{"formula": "vacancy-ordered double perovskite Rb2HfCl6", "sg": "Fm-3m", "xc": "DFT (PBE)", "a [Å]": 10.41, "density ρ [g cm⁻³]": 3.306, "average nearest-neighbor distance ⟨dNN⟩ [Å]": 2.732, "mean nearest-neighbour distance of Cl [Å]": 2.460}
{"formula": "TiNbCu2", "sg": "P4mm", "case": "(110) surface, 8.8 Å film", "xc": "WC", "remark": "doubtful: it includes the strain energy of another functional's geometry", "E_surf [J/m2]": 2.10}
{"formula": "C6Nb3Ta2W", "sg": "C2/m", "case": "(100) facet, d_slab = 4.7 Å", "xc": "DFT (PBE)", "mean density of states in a window of roughly ±0.2 eV centred on EF [states/eV per atom]": 0.599}
{"formula": "SnGeSb2Te5", "sg": "Cm", "case": "neutral Li interstitial, 36-atom cell", "xc": "DFT (PBEsol)", "greatest distance moved by any host atom [Å]": 0.155}